First-principles data

compound, space group, system, method, remark, result
ordered Ga0.125Al0.875N, "Cm, No. 8", "Mn interstitial defect (Mn_i), chemically ordered alloy", r²SCAN, -, Bader charge of the Mn atom (defect charge +4) 1.48 e; Bader charge of the Mn atom (defect charge +3) 1.17 e; Bader charge of the Mn atom (defect charge +1) 0.36 e; Bader charge of the Mn atom (defect charge 0) 0.32 e; Bader charge of the Mn atom (defect charge -2) 0.24 e
zinc-blende AlAs, "F-43m, No. 216", Mn interstitial defect (Mn_i), r²SCAN, -, Bader charge of the Mn atom (defect charge +2) 0.88 e; Bader charge of the Mn atom (defect charge +1) 0.53 e; Bader charge of the Mn atom (defect charge 0) 0.41 e
MnCl2(10-14) surface, -, "top Mn atom (originally bonded to 5 Cl) carrying 2 H (the surface has 2 Cl fewer), cell area 1.58 nm²", r2SCAN+rVV10, a state may be metastable, Bader charge of the Mn atom 1.33 e; total Bader charge of the ligands -1.15 e; outward displacement of the Mn atom -0.11 Å; length of the Mn atom's shortest bond to the surface 2.44 Å; number of the Mn atom's remaining bonds to the surface 2